| Crystal | System | Theory | E_mix (reference: Ga3Se2S and Al3Se2S sheets of the same type) [meV/atom] |
|---|---|---|---|
| Al5GaSe4S2 | isolated sheet | LDA | -0.883 |